Simulation summary

With DFT (r2SCAN), we obtain for V2CrFe in C2 (remark: doubtful: the cell and its end members may not have kept one structure) an energy of mixing from VCr and VFe in the Imma structure of 64.58 meV/atom.